Computed values

* Si on the Al site at the 180° domain boundary on the (213̄0) plane in wurtzite AlN, charge state +1, one defect per 82 Å² of an IDB* kinked every 2½ cells, wall step displacing the kinks, +2% biaxial strain perpendicular to the polarization: HSE06 on r2SCAN+rVV10 geometries (remark: not checked against measurements; uncorrected for its images' field, which can attract the wall) E_b to the domain wall (positive if attractive) 0.083 eV, magnitude of ΔE between the domains on either side of the wall 0.000 eV